Compound; Space group; Case; Theory; Remark; Result
ordered SnS0.25Te0.75; R-3m; -; LDA; without LO-TO splitting; ω_max(Γ) 187 cm-1
KGaGeSe2S2; C2; -; r2SCAN; -; effective mass of electrons 0.47 m_e
BaZnOTe; P3m1; -; LDA; -; V/N 24 Å^3/atom
N3Cl (chlorine azide); Cmc2_1; at 8 GPa; HISS; -; calculated band gap Eg 4.0 eV
LiC2S2; C2/m; -; vdW-DF3-opt1; -; V/N 18 Å^3/atom
Be4SeO7; F-43m; -; r2SCAN; doubtful; orientationally averaged effective hole mass (harmonic average) 1.456 m_e
Ag2CdGeSeTe3; Cm; -; HSE06; -; "calculated direct band gap 0.576 eV; orientationally averaged effective hole mass (harmonic average) 0.192 m_e"
ordered NbAs0.125P0.875; Cmm2; -0.8% biaxial strain in the (010) plane; r2SCAN; -; V/N 16 Å^3/atom
Cs2KSc3Te6; C2/m; -; TASK; -; orientationally averaged effective hole mass (harmonic average) 0.369 m_e
BaAgSi3; I4mm; -; OFR2; -; density of states N(E) averaged over approximately EF ± 0.2 eV 0.224 states/eV per atom
ordered CaZn1.5Cd0.5SeTe2; C2; -; SCAN; -; calculated band gap Eg 1.3 eV
NbAuAl2; P4/mmm; -; PBEsol; -; "orientationally averaged ρλ figure of merit 14.31 10⁻¹⁶ Ω m²; bulk resistivity × MFP, basal plane 15.40 10⁻¹⁶ Ω m²; c-axis resistivity scaling figure of merit (ρ0λ) 12.53 10⁻¹⁶ Ω m²; Voigt-Reuss-Hill Poisson ratio ν_VRH 0.371; longitudinal wave velocity of the polycrystalline aggregate 4.839 km/s; speed of sound (shear waves, polycrystal) 2.189 km/s"
Sc2O2S (scandium oxysulfide); P-3m1; -; r²SCAN+rVV10; -; effective mass of electrons 0.78 m_e
SrSi4O9; P-6c2; -; PBEsol; -; bulk modulus 138 GPa
γ′-tetranickel nitride; -; +2.4% biaxial strain in the (001) plane; HSE06; doubtful; average in-plane stress (σxx + σyy)/2 (tensile > 0) 6.730 GPa
Mn2FeAl; F-43m; -; MS-B86bl; -; total magnetic moment per atom 1.7 μB per atom